Formula & System & Method & Remark & ¹⁷O NMR quadrupolar coupling parameter C_Q [MHz] \\
\hline
amorphous InGaZnO4 of low density (5.53 g/cm³) & O atom (bonded to 1 In, 1 Ga and 2 Zn; 3.62 Å from the defect) at interstitial H (charge +1; as a hydroxyl; nearest metals In at 2.5 Å, Zn at 2.6 Å, In at 2.6 Å, Zn at 2.7 Å and Ga at 2.9 Å) & HSE06 on r2SCAN geometries & such values missed their lab check; a learned potential made the glass; includes a lasting rearrangement of the glass & -2.76 \\